ZrMn2S4 [P4122, tetragonal] was studied in r2SCAN, where its mean on site force constant (Mn) equals 86 N/m, its mean on site force constant (Zr) equals 151 N/m and its mean on site force constant (S) equals 117 N/m.
Mn2Co3Ga [P-3m1] was studied in r2SCAN, where its mean on site force constant (Mn) equals 190 N/m, its mean on site force constant (Co) equals 173 N/m and its mean on site force constant (Ga) equals 165 N/m.
Cr23C6 [Fm-3m, cubic] was studied in r2SCAN, where its mean on site force constant (Cr) equals 205 N/m and its mean on site force constant (C) equals 197 N/m.
Within r2SCAN+U, PbMnO4B [Pnma, orthorhombic] is found to have a mean on site force constant (Pb) of 116 N/m, a mean on site force constant (Mn) of 334 N/m, a mean on site force constant (B) of 585 N/m and a mean on site force constant (O) of 281 N/m.
Within r2SCAN, SnCdYb [P-62m, hexagonal] is found to have a mean on site force constant (Yb) of 60 N/m, a mean on site force constant (Cd) of 58 N/m and a mean on site force constant (Sn) of 96 N/m.
Within r2SCAN, Al2K2Si3O10 [Fdd2, orthorhombic] is found to have a mean on site force constant (K) of 24 N/m, a mean on site force constant (Al) of 471 N/m, a mean on site force constant (Si) of 780 N/m and a mean on site force constant (O) of 353 N/m.
Sn2Ga2Ca3SiO12 [I41/acd, tetragonal] was studied in r2SCAN, where its mean on site force constant (Ca) equals 134 N/m, its mean on site force constant (Ga) equals 361 N/m, its mean on site force constant (Sn) equals 448 N/m, its mean on site force constant (Si) equals 690 N/m and its mean on site force constant (O) equals 244 N/m.
Within r2SCAN, PtCaAs [I41md, tetragonal] is found to have a mean on site force constant (Ca) of 55 N/m, a mean on site force constant (Pt) of 127 N/m and a mean on site force constant (As) of 151 N/m.
Within r2SCAN+rVV10, AcHICl [R3m, rhombohedral] is found to have a mean on site force constant (Ac) of 145 N/m, a mean on site force constant (H) of 50 N/m, a mean on site force constant (I) of 56 N/m and a mean on site force constant (Cl) of 58 N/m.
hcp Y [P63/mmc] was studied in r2SCAN, where its mean on site force constant (Y) equals 67 N/m.
Within r2SCAN, Li2Cs2GeO4 [P-1, triclinic] is found to have a mean on site force constant (Cs) of 47 N/m, a mean on site force constant (Li) of 79 N/m, a mean on site force constant (Ge) of 568 N/m and a mean on site force constant (O) of 191 N/m.
Y3PrS6 [P21/m, monoclinic] was studied in r2SCAN, where its mean on site force constant (Pr) equals 116 N/m, its mean on site force constant (Y) equals 135 N/m and its mean on site force constant (S) equals 107 N/m.
Within r2SCAN+U, MgFe2O4 [Cmcm] is found to have a mean on site force constant (Mg) of 118 N/m, a mean on site force constant (Fe) of 250 N/m and a mean on site force constant (O) of 189 N/m.
Within r2SCAN, Zn2Ba2P2O [C2/m, monoclinic] is found to have a mean on site force constant (Ba) of 73 N/m, a mean on site force constant (Zn) of 97 N/m, a mean on site force constant (P) of 112 N/m and a mean on site force constant (O) of 82 N/m.
Within r2SCAN+U, orthorhombic perovskite VCaO3 is found to have a mean on site force constant (Ca) of 113 N/m, a mean on site force constant (V) of 338 N/m and a mean on site force constant (O) of 187 N/m.
Within r2SCAN, ZrNi4Zn [F-43m] is found to have a mean on site force constant (Zr) of 148 N/m, a mean on site force constant (Ni) of 171 N/m and a mean on site force constant (Zn) of 74 N/m.